Crystal; Symmetry; System; Functional; Remark; Result; measured
TlInCdGeSe4; I222; -; LDA; -; formation energy -0.33 eV/atom; -
Ta4SnC2P; P-6m2; -; PET-MAD-S 1.6 (machine-learned potential); -; "Hill-averaged shear modulus G_H 81.60 GPa; Hill-averaged Young's modulus 210.3 GPa; second-order elastic constant C11 258.2 GPa; second-order elastic constant C12 96.08 GPa; second-order elastic constant C13 127.5 GPa; second-order elastic constant C33 278.7 GPa"; -
YScInAl; F-43m; neutral point defect Al_Y, 32-atom host supercell; r²SCAN; -; "mean outward displacement of first-shell atoms from the defect site -0.192 Å; greatest distance moved by any host atom 0.200 Å"; -
Hf4S3Se3Te2; P1; neutral Te-on-Se antisite (site 2 of 3), 24-atom cell, from the pure elements; vdW-DF-cx; doubtful: it includes the strain energy of another functional's geometry; formation enthalpy 0.82 eV; -
Ta2W; I4/mmm; (001) surface, 9.8 Å slab; HSE06; -; calculated E_gap 0.00 eV; -
elemental manganese; Cmcm; neutral point defect H_i, supercell size: 24 atoms, reference: pure elements; PBEsol; -; formation enthalpy -0.26 eV; -
Ta2RuNiSn2; I-42d; -; HSE06; -; "unit-cell edge length a 6.058 Å; c-axis lattice parameter 12.08 Å; density 11.37 g/cc; mean nearest-neighbour (NN) spacing 2.592 Å; mean separation ⟨d⟩ between nickel and its 8 closest neighbors 2.606 Å"; -
TiPdGe; P-62m; -; HSE06; doubtful: the average over energy may be far from the value at the Fermi level itself, and can even change the other way; density of states N(E) averaged over approximately E_F ± 0.4 eV 0.350 states/eV per atom; -
Ga3Al5As8; Pm; neutral Al vacancy (site 3 of 5), 32-atom cell; rSCAN; doubtful: the moment doesn't fit the electron count, so bands are partly filled on this k-mesh; "net spin magnetisation per cell 1.359 μB; largest single-site spin moment (m_max) 0.185 μB"; -
CaTi2O4-type magnesium aluminium oxide; -; point defect Sb_Mg, 1 out of 10; r²SCAN; -; "net spin magnetisation per cell 1 μB; largest single-site spin moment (m_max) 0.205 μB"; -
Pt3In; I4/mmm; (100) surface, 6.1 Å slab; r²SCAN; -; calculated E_gap 0.00 eV; bulk Pt3In (Cu3Au type, Pm-3m): band gap = 0 eV (a metal, no gap)
HfTa3C2As2; P3m1; -; rev-vdW-DF2; -; density of states N(E) averaged over approximately E_F ± 0.4 eV 0.266 states/eV per atom; -
ZnN6; C2; neutral N vacancy (site 6 of 8), 42-atom cell, Zn-rich; PBEsol; -; formation enthalpy 0.76 eV; -
V2MoO6; P42/mnm; (001) surface, 12.3 Å film; r²SCAN; -; net spin moment 0.44 μB per atom; -
magnesium germanium diphosphide; P-4m2; neutral point defect Vac_P, supercell size: 32 atoms, reference: pure elements; r²SCAN; -; formation enthalpy 1.84 eV; -
Y4BiTe3; I4/mmm; neutral point defect Bi_Te (site 1 of 2), 40-atom host supercell; r²SCAN; -; "mean outward displacement of first-shell atoms from the defect site -0.001 Å; greatest distance moved by any host atom 0.007 Å"; -
α-trisilicon tetranitride; -; point defect Cd_Si (site 2 of 2), 1 out of 12; r²SCAN; -; ΔE_sub 8.56 eV; -
wadsleyite (dimagnesium silicate); Imma; point defect Te_Mg (site 2 of 3), 1 out of 16; HSE06; -; "unit-cell edge length a 5.842 Å; b-axis lattice constant 11.45 Å; c-axis lattice parameter 8.323 Å; ⟨d_NN⟩ (dopant site, 6-fold coordination) 2.384 Å; change in cell volume per atom 3.428 %"; -
Rb2PBr5; I4mm; (100) surface, 19.3 Å slab; r²SCAN; -; E_vac − E_VBM 5.94 eV; -
chalcopyrite CuBS₂; -; zinc replacing boron, 1 out of 10; r²SCAN+D3(BJ); -; ΔE_sub -0.17 eV; -
VHf4TaC6; P1; neutral point defect Va_Hf (site 2 of 4), supercell size: 36 atoms, reference: pure elements; HSE06; doubtful: it includes the strain energy of another functional's geometry; formation enthalpy 7.73 eV; -
AsNbO4; P-1; -; rVV10; -; formation energy -2.16 eV/atom; -
MgLaCuZn; F-43m; neutral point defect Cu_Mg, supercell size: 32 atoms, reference: pure elements; r²SCAN+rVV10+SOC; -; formation enthalpy 1.12 eV; -
Mg2B; P-3m1; (11-20) surface, 9.4 Å slab; PET-MAD-S 1.6 (machine-learned potential); -; surface formation energy 1.20 J/m^2; -